First-principles data

Calculations on MgV8O20 (Pm) with PBEsol+DMFT at 600 K, paramagnetic yield a largest DMFT instantaneous on-site magnetic moment (z component) of 1.68 Bohr magnetons and a maximum persistent local magnetic moment along one axis in the paramagnetic state (DMFT) of 1.01 Bohr magnetons.
Calculations on Ni₃MgSi₂ (P6₃/mmc, No. 194) with r2SCAN, quasi-harmonic to first order yield a r²SCAN orientation-averaged coefficient of linear thermal expansion at 300 K of 13.3 ppm/°C, a thermodynamic Gruneisen parameter γth at T = 300 K from the r2SCAN meta-GGA of 1.55, a thermal pressure coefficient αK_T at 300 K calculated with r²SCAN of 4.69 MPa/K, an αa (300 K, r2SCAN) of 9.2 ppm/°C, a r2SCAN b-axis CTE at 300 K of 9.2 ppm/°C and a thermal expansion coefficient along the c axis at 300 K calculated with r2SCAN of 21.7 ppm/°C.
With DFT (r2SCAN), we obtain for Ir₅Ba₂B₄ (Fmmm, No. 69) a magnetization M of 0.00 μ_B/atom.
With DFT (r2SCAN), we obtain for Ca2MgWO6 (P21/c) a magnetization M of 0.00 μ_B/atom.